Σ43 (335)[1-10] symmetric tilt grain boundary in fluorite NiSi2 by RPBE (remark: not checked against measurements) -> work of separation, W_sep 1.31 J/m²
hcp Ru (11-23)[1-100] symmetric tilt grain boundary by r2SCAN meta-GGA (remark: not checked against measurements) -> work of separation, W_sep 5.13 J/m²
the Al-terminated θ-CuAl2(110) / 11.5 Cl atoms per nm² / Al2-terminated θ-CuAl2(110) junction, listed from the bottom up, close-packed rows parallel by GGA-PBEsol (remark: the same calculation in r2SCAN missed its lab check; an idealized interface; a small or negative work is unsure; a lower structure may exist) -> work of separation W_sep at the weakest plane 0.02 J/m²
Σ33 (714)[11-2] symmetric tilt grain boundary in rock-salt TiN by RPBE (remark: not checked against measurements) -> work of separation, W_sep 1.97 J/m²
hcp Ti (10-12)[1-210] symmetric tilt grain boundary by RPBE (remark: not checked against measurements) -> work of separation, W_sep 3.34 J/m²
bcc W symmetric tilt GB (Σ = 33, boundary plane (554), rotation axis [1-10]) by RPBE (remark: not checked against measurements) -> work of separation, W_sep 4.36 J/m²
Σ21 (4-21)[11-2] symmetric tilt grain boundary in L12 Al3Sc by RPBE (remark: not checked against measurements) -> work of separation, W_sep 1.84 J/m²
Σ17(223)[1-10] STGB in fcc Ag by GGA-PBEsol (remark: not checked against measurements; a lower structure may exist) -> work of separation, W_sep 1.74 J/m²